At the PBEsol level, GaPdMg (P6̄m2, hexagonal) shows a heat of formation of -0.57 eV per atom.
At the MACE-MPA-0 (machine-learned potential) level, Cd₄SSe₂Te (Pmm2, orthorhombic) shows a heat of formation of -0.59 eV per atom.
At the LDA level, Zn₂Al₂Ba (I4/mmm, tetragonal) shows a heat of formation of -0.26 eV per atom.
At the r2SCAN level, ScMg₄Sr (F4̄3m, cubic) shows a heat of formation of -0.01 eV per atom.
According to PBEsol, Na2InSbIBr5 (P1) has a heat of formation of -1.07 eV per atom.
At the r2SCAN level, PTe (I4/mmm, tetragonal) shows a heat of formation of 0.29 eV per atom.
According to r²SCAN+rVV10, Sn5GeAs6 (Cm) has a heat of formation of -0.07 eV per atom.
At the LDA level, PbCd₂MgSSe₃ (Pm, monoclinic) shows a heat of formation of -0.66 eV per atom.
At the r2SCAN level, Hg₂Mg₂S₃Se (P3m1, trigonal) shows a heat of formation of -0.92 eV per atom.
According to HSE06, CuNiTi₄ (P4/mmm, tetragonal) (remark: doubtful: it includes the strain energy of another functional's geometry) has a heat of formation of -0.18 eV per atom.
At the r2SCAN level, ScRbC₂S₆ (R3̄, rhombohedral) shows a heat of formation of -0.59 eV per atom.
According to HSE06, ReSTe (F4̄3m, cubic) has a heat of formation of -0.48 eV per atom.